{"compound": "ordered LaP0.5As0.5", "space_group": "P4/mmm", "method": "PBEsol", "density of states within about 0.2 eV of the Fermi energy [states/eV per atom]": 0.110, "Voigt–Reuss–Hill shear modulus [GPa]": 44.38, "E_VRH [GPa]": 111.1, "elastic constant C11 [GPa]": 130.6, "elastic constant C12 [GPa]": 68.95, "elastic constant C13 [GPa]": 24.31}
{"compound": "Sn3ZnSe4", "space_group": "R-3m", "method": "vdW-DF-cx", "density of states within about 0.2 eV of the Fermi energy [states/eV per atom]": 0.086}
{"compound": "CaPdAgSi2", "space_group": "I-4m2", "method": "HSE06", "density of states within about 0.2 eV of the Fermi energy [states/eV per atom]": 0.326}
{"compound": "BiNiO3", "space_group": "R-3c", "method": "OFR2", "density of states within about 0.2 eV of the Fermi energy [states/eV per atom]": 0.404}